First-principles data

r²SCAN predicts that amorphous Y$_{0.43}$Si$_{0.38}$Al$_{0.19}$O$_x$N$_y$ (N/(N+O) = 0.1) (remark: a learned potential made the glass) has a formation energy of -3.143 eV/atom.

r²SCAN gives amorphous SiO$_2$-Al$_2$O$_3$ (25 mol% Al$_2$O$_3$, balance SiO$_2$) (remark: a learned potential made the glass) a formation energy of -2.957 eV/atom.